Computed values

crystal & space group & theory & computed band gap E$_g$ [eV] \\
\hline
Zn5SeTe4 & I-4 & B1WC & 2.1 \\